Simulation summary

| Compound | Symmetry | Method | Remark | Formation energy [eV/atom] |
|---|---|---|---|---|
| HfCr2 | #194 | WC | - | -0.09 |
| ordered In0.5Al0.5Sb | #115 | PET-MAD-S 1.6 (machine-learned potential) | - | -0.24 |
| ZrV2IrSi4 | Pm | DFT-LDA | doubtful: it includes the strain energy of another functional's geometry | -0.50 |
| NaYSeTe | #160 | GGA-PBEsol | - | -1.57 |
| WSeS | #187 | GGA-PBE | doubtful: it includes the strain energy of another functional's geometry | -0.65 |
| In3NPAs | #156 | GGA-PBE | - | 0.05 |
| Hg5S3Se2 | R3m | r²SCAN | doubtful: it includes the strain energy of another functional's geometry | -0.20 |
| Ag2TeO3 | #28 | rVV10 | - | -0.60 |